the reaction HCOOH* → CHOH* + O* on Ru(10-15) precovered with 2.2 tmm per nm², 1.35 nm² cell, tmm: trimethylenemethane
functional: rev-vdW-DF2
remark: this method missed its lab check on clean surfaces' barriers; the layer rearranges into a lower form than its reference; an adsorbed state may be short-lived; the layer has a lower arrangement that the search missed; counts from the reactant's rearranged layer; the search may have missed a lower arrangement of the layer
activation barrier from the adsorbed reactant: 0.78 eV

reaction Cu(P(CH3)3)(Cp)* → Cu(P(CH3)3)* + (Cp)* on Al-terminated θ-CuAl2(001) precovered with 6.0 C2H5 per nm², slab cell with a surface area of 1.83 nm²
functional: RPBE//rev-vdW-DF2
remark: the surface itself rearranges; it may split as it lands; the saddle has no imaginary mode on a rigid slab; the layer rearranges into a higher form than its reference, and a lower one may exist; the search may have missed a lower arrangement of the layer; getting through the layer probably has a higher barrier; the reactant is unbound in this method, so this means little
activation barrier from the adsorbed reactant: 4.36 eV

reaction Rh(C2H4)2(acac)* → Rh(CH3C(O)CHC(CH2)O)(C2H4)2* + H* on Rh(111) precovered with 10.2 Si per nm², 1.57 nm² cell, acac: acetylacetonate
functional: r2SCAN+rVV10//rev-vdW-DF2
remark: the same calculation in rev-vdW-DF2 missed its lab check on clean surfaces' barriers; the surface itself rearranges; a bond is so stretched that an adsorbate may be little more than its pieces; an adsorbed state may be short-lived; the slab's lower magnetic state isn't used
activation barrier from the adsorbed reactant: 1.11 eV

reaction SiH3CH3* → CH3* + SiH3* on Si-terminated CoSi2(111) precovered with 3.4 acac per nm², 1.49 nm² cell, acac: acetylacetonate
functional: rev-vdW-DF2
remark: this method missed its lab check on clean surfaces' barriers; the surface itself rearranges; the layer has a lower arrangement that the search missed; the layer rearranges into a higher form than its reference, and a lower one may exist; the barrier may be too low, as DFT didn't follow the whole path
activation barrier from the adsorbed reactant: 1.69 eV

dissociation of adsorbed CH2C(O)CHCCH into adsorbed CH2C(O)CHCC and H on the Al/Ru-terminated RuAl(110) surface
functional: RPBE//rev-vdW-DF2
activation barrier from the adsorbed reactant: 0.59 eV

reaction SiH3CH3* → CH3* + SiH3* on Ru/Si-terminated CsCl-type RuSi(110) precovered with 8.2 CH3 per nm², slab cell with a surface area of 0.97 nm²
functional: RPBE//rev-vdW-DF2
remark: the surface itself rearranges; the layer rearranges into a higher form than its reference, and a lower one may exist; the saddle has no imaginary mode on a rigid slab; the saddle is mainly another motion than the bond's breaking; the reactant is unbound in this method, so this means little
activation barrier from the adsorbed reactant: 2.55 eV

reaction MoCp(CO)2(NO)* → MoCp(CO)(NO)* + CO* on Mo(110) precovered with 6.8 O per nm², slab cell with a surface area of 1.75 nm²
functional: rev-vdW-DF2
remark: this method missed its lab check on clean surfaces' barriers; an adsorbed state may be short-lived; the barrier may be too high, as the path starts above the reactants' lowest state
activation barrier from the adsorbed reactant: 0.93 eV

the reaction Al(CH3CH(CH2)CH3)F2* → AlF2* + CH3CH(CH2)CH3* on Al-terminated NiAl(100)
functional: RPBE//rev-vdW-DF2
activation barrier from the adsorbed reactant: 0.87 eV
energy of the transition state relative to the gas-phase reactant: -0.87 eV

reaction Zr(cyclo[C(CH2)CHCHCHCH])* → Zr* + cyclo[C(CH2)CHCHCHCH]* on Si-terminated ZrSi2(021) (axes c < a < b)
functional: rev-vdW-DF2
remark: this method missed its lab check; a much lower path may exist
activation barrier from the adsorbed reactant: 2.40 eV

the reaction SiH4* → SiH3* + H* on Si-terminated TaSi2(10-12) precovered with 7.9 Br per nm², 1.53 nm² cell
functional: RPBE//rev-vdW-DF2
remark: the surface itself rearranges; it may split as it lands; the layer has a lower arrangement that the search missed; the layer rearranges into a higher form than its reference, and a lower one may exist; may include a further rebuilding of the surface; getting through the layer probably has a higher barrier; the reactant is unbound in this method, so this means little
activation barrier from the adsorbed reactant: 1.74 eV

dissociation of adsorbed CH2CH to adsorbed CH2 and CH on Si-terminated HfSi(210) (lattice constants b < c < a)
functional: RPBE//rev-vdW-DF2
activation barrier from the adsorbed reactant: 1.73 eV

the reaction Al(CH3)3* → Al(CH3)2* + CH3* on Al-terminated Al3Ta(110) precovered with 5.7 I per nm², 1.4 nm² cell
functional: rev-vdW-DF2
remark: this method missed its lab check on clean surfaces' barriers; the layer rearranges into a higher form than its reference, and a lower one may exist; it may split as it lands; only an estimate, as no saddle converged
activation barrier from the adsorbed reactant: 0.41 eV